| formula | case | functional | remark | E_seg at the most stable site (reference: most stable site in bulk Rh, negative = bound) [eV] |
|---|---|---|---|---|
| Sc at the Σ11 [1-10] symmetric tilt grain boundary with (113) boundary plane in fcc Rh | 1.19 solute atoms/nm² | r²SCAN | this method missed its lab check | -0.24 |